Computed values

| Formula | System | Functional | Au–Au separation of the most stretched neighbour pair at 0% strain [angstrom] | Largest void radius at 0% strain (measured to the nearest nucleus) [angstrom] | Largest void radius at 24% strain (measured to the nearest nucleus) [angstrom] | max. lateral slip, neighbouring atoms, 24% strain [angstrom] |
|---|---|---|---|---|---|---|
| Sn-substituted Σ7 (321)[-111] symmetric tilt GB of fcc Au | GB coverage: 1 Sn/(0.32 nm²), loading: tension along the GB normal, T: 0 K, lateral lattice: fixed, bicrystal: 44 sites, min. width: 5.1 Å, GB spacing: 12 Å, strain reference: clean bicrystal length | r2SCAN | 2.94 | 2.3 | 2.8 | 3.9 |